DFT results

formula & symmetry & theory & remark & electron effective mass m* [m₀] \\
\hline
Pb3Cd2Se5 & R-3m & PBEsol & doubtful: the gap is so narrow that the bands may be inverted & 0.16 \\